Computed values

1. Ge1 La1 Zn1 (P6̄m2): r²SCAN reflection dip wavelength λ_dip 580 nm, reflectivity at the bottom of the spectral dip 37 %
2. Pt3 Y1 Zn2 (P6/mmm): r²SCAN reflection dip wavelength λ_dip 630 nm, reflectivity at the bottom of the spectral dip 55 %
3. Cu1 In1 Y1 (P6̄2m): r²SCAN reflection dip wavelength λ_dip 430 nm, reflectivity at the bottom of the spectral dip 43 %
4. MgNb2Pd9 (P4/mmm): r²SCAN reflection dip wavelength λ_dip 460 nm, reflectivity at the bottom of the spectral dip 59 %
5. Co4 Nb1 Ni1 (F4̄3m): r²SCAN reflection dip wavelength λ_dip 470 nm, reflectivity at the bottom of the spectral dip 52 %
6. Au3 Ge4 La2 Sc1 (P4̄m2): r²SCAN reflection dip wavelength λ_dip 670 nm, reflectivity at the bottom of the spectral dip 49 %
7. LaCuSi (Immm): r²SCAN reflection dip wavelength λ_dip 670 nm, reflectivity at the bottom of the spectral dip 42 %
8. La1 Pd1 Y2 (P4/mmm): r²SCAN reflection dip wavelength λ_dip 540 nm, reflectivity at the bottom of the spectral dip 55 %
9. Al3 Ca2 Pt1 (P6₃/mmc): r²SCAN reflection dip wavelength λ_dip 520 nm, reflectivity at the bottom of the spectral dip 50 %
10. Au2 Pd3 Y1 (Cmmm): r²SCAN reflection dip wavelength λ_dip 400 nm, reflectivity at the bottom of the spectral dip 45 %
11. Al2 Zn7 (P3̄1m): r²SCAN reflection dip wavelength λ_dip 490 nm, reflectivity at the bottom of the spectral dip 76 %
12. Bi1 P1 (C2/m): r2SCAN+rVV10 reflection dip wavelength λ_dip 400 nm, reflectivity at the bottom of the spectral dip 48 %
13. Ge2 In3 Ir1 Y3 (P6̄2m): r²SCAN reflection dip wavelength λ_dip 500 nm, reflectivity at the bottom of the spectral dip 47 %
14. S6 Sc4 Y1 (Cmcm): r²SCAN reflection dip wavelength λ_dip 530 nm, reflectivity at the bottom of the spectral dip 8 %
15. NbRh2 (Cmmm): r²SCAN reflection dip wavelength λ_dip 510 nm, reflectivity at the bottom of the spectral dip 61 %
16. B2 NiIn: r²SCAN reflection dip wavelength λ_dip 420 nm, reflectivity at the bottom of the spectral dip 29 %
17. Mg4 Pd15 Y1 (P4/mmm): r²SCAN reflection dip wavelength λ_dip 530 nm, reflectivity at the bottom of the spectral dip 53 %
18. Co2 Ga5 Zr1 (I4/mmm): r²SCAN reflection dip wavelength λ_dip 440 nm, reflectivity at the bottom of the spectral dip 47 %
19. Ba2 Cu1 Ge3 Pd4 (P4̄m2): r²SCAN reflection dip wavelength λ_dip 450 nm, reflectivity at the bottom of the spectral dip 34 %
20. Al3 Ir1 Sn2 Y3 (P6̄2m): r²SCAN reflection dip wavelength λ_dip 520 nm, reflectivity at the bottom of the spectral dip 45 %
21. Ir1 P1 Ru1 (F4̄3m): r²SCAN reflection dip wavelength λ_dip 490 nm, reflectivity at the bottom of the spectral dip 37 %
22. Ca2 Pd4 Sc1 Sn3 (P4̄m2): r²SCAN reflection dip wavelength λ_dip 520 nm, reflectivity at the bottom of the spectral dip 46 %
23. N1 Zn3 Zr3 (Fd3̄m): r²SCAN reflection dip wavelength λ_dip 440 nm, reflectivity at the bottom of the spectral dip 34 %
24. HfNb2AlC2 (P63/mmc): r²SCAN reflection dip wavelength λ_dip 470 nm, reflectivity at the bottom of the spectral dip 44 %